Simulation summary

Calculations on a ScTaMnCo(110) slab in No. 99 (6.5 Å film) with PBEsol (remark: doubtful) yield a surface energy of 2.49 J/m2.

Calculations on an orthorhombic calcium hydride(010) slab (7.1 Å film) with PBEsol+D3(BJ) (remark: doubtful: it includes the strain energy of another functional's geometry) yield a surface energy of 1.02 J/m2.

With MEAM (force field), we obtain for the (11-20) surface of L11 PtCu in R-3m (8.1 Å film) a surface energy of 1.96 J/m2.

With vdW-DF, we obtain for the (001) surface of PdSi in Pmmn (5.0 Å film) (remark: doubtful: it includes the strain energy of another functional's geometry) a surface energy of 0.95 J/m2.

With PBEsol, we obtain for the (010) surface of CoCuSi2 in Pmc21 (5.6 Å film) a surface energy of 1.85 J/m2.

Calculations on the (10-10) surface of WTiN2 in P-3m1 (9.9 Å film) with PBEsol (remark: doubtful: it includes the strain energy of another functional's geometry) yield a surface energy of 1.53 J/m2.

Calculations on a hexagonal molybdenum phosphide(112̄0) slab (9.6 Å film) with PBEsol yield a surface energy of 2.73 J/m2.

Calculations on a FePtNi₂(110) slab in No. 47 (6.3 Å film) with PBEsol yield a surface energy of 2.06 J/m2.

When Sn (I41/amd) is measured, the mean surface energy is 0.673 J/m² (at melting point, in vacuum, zero creep). With PET-MAD-S 1.6 (machine-learned potential), we obtain for a beta-tin(110) slab (6.3 Å film) a surface energy of 0.57 J/m2.

Calculations on a nickel subsulphide(0001) slab in No. 155 (7.0 Å film) with r2SCAN+rVV10 (remark: doubtful: it includes the strain energy of another functional's geometry) yield a surface energy of 1.68 J/m2.

In the lab, Ni (Fm-3m) shows a mean surface energy of 1.9 J/m². With PBEsol, we obtain for a fcc nickel(111) slab (8.0 Å film) a surface energy of 2.30 J/m2.

With SevenNet-l3i5 (machine-learned potential), we obtain for an YIn₂GaN₄(010) slab in No. 8 (7.1 Å film) a surface energy of 1.01 J/m2.

With PBE, we obtain for a TiHfCN(112̄0) slab in No. 160 (6.3 Å film) a surface energy of 2.99 J/m2.

With PBEsol, we obtain for a B20 manganese monogermanide(001) slab (9.4 Å film) a surface energy of 1.66 J/m2.

Calculations on the (11-20) surface of In2PAs in R-3m (7.8 Å film) with PET-OMat-S (machine-learned potential) yield a surface energy of 0.46 J/m2.

With SevenNet-0 (machine-learned potential), we obtain for a barium zinc fluoride(010) slab in No. 36 (14.6 Å film) a surface energy of 0.29 J/m2.

Calculations on the (110) surface of Fe2PtNi in Pmmm (4.2 Å film) with LDA (remark: doubtful: it includes the strain energy of another functional's geometry) yield a surface energy of 2.43 J/m2.

Calculations on the (110) surface of rock-salt CsCl in Fm-3m (12.2 Å film) with PET-MAD-S 1.6 (machine-learned potential) yield a surface energy of 0.23 J/m2.

With SevenNet-l3i5+D3(BJ) (machine-learned potential), we obtain for a HZO(010) slab in No. 7 (5.0 Å film) a surface energy of 1.85 J/m2.

With PBE, we obtain for a NbPS(001) slab in No. 71 (6.0 Å film) a surface energy of 1.32 J/m2.

In experiments on GaP (F-43m), the surface energy is 2 J/m² (single crystal, (111) face, indentation bend fracture). With PBEsol, we obtain for the (11-20) surface of wurtzite GaP in P63mc (5.7 Å film) a surface energy of 0.83 J/m2.

With MACE-MPA-0+D3(BJ) (machine-learned potential), we obtain for a Li₄SrN₂(110) slab in No. 141 (6.7 Å film) a surface energy of 1.74 J/m2.

With SevenNet-l3i5 (machine-learned potential), we obtain for a Mo₃CrN₄(112̄0) slab in No. 187 (7.0 Å film) a surface energy of 1.97 J/m2.

Calculations on an YTiGe(100) slab in No. 129 (10.0 Å film) with revPBE (remark: doubtful: it includes the strain energy of another functional's geometry) yield a surface energy of 1.55 J/m2.